DFT results

crystal & system & method & remark & isotropic ⁹¹Zr hyperfine coupling a [MHz] \\
\hline
monoclinic ZrO$_2$ & Zr-site Ga (Ga$_{\mathrm{Zr}}$), charge 0, spin 1/2, about C1 symmetry, nucleus: Zr with 7 O at 2.03 to 2.28 Å, 2.28 Å from the atom with the most spin & DD-PBE0 on HSE06 geometries & a lower, rearranged state exists; the isotropic part is numerically unsure by about 3 MHz; the isotropic part lacks core polarization & 9.95 \\